compound & symmetry & case & functional & remark & ΔE$_{rxn}$ per atom removed (overall reaction) [eV] \\
\hline
amorphous Al$_2$O$_3$ (7.2 F nm⁻²) & - & reaction Al* + 3 F* + PMe3(g) → Al vacancy + AlF3(PMe3)(g) at a top Al atom (originally bonded to 2 O and 2 F), 1.11 nm² slab cell & r2SCAN+rVV10 & not checked against measurements; one patch of a glass that a learned potential made; the surface is metastable, as it has a lower form & 1.64 \\
α-AlF$_3$(01-12) decorated with a single added AlF$_3$ unit & - & reaction Al* + 3 F* + NMe3(g) → AlF3(NMe3)(g) at the added Al atom (originally bonded to 5 F), 1.92 nm² slab cell & HSE06-D3(BJ)//r2SCAN+rVV10 & not checked against measurements & 1.19 \\
HfF$_4$ in its bulk form & C2/c & etch reaction HfF4(s) + 3 CH4(g) → HfF(CH3)3(g) + 3 HF(g) & RPBE//r2SCAN+rVV10 & only r2SCAN+rVV10 has a lab check's verdict & 7.50 \\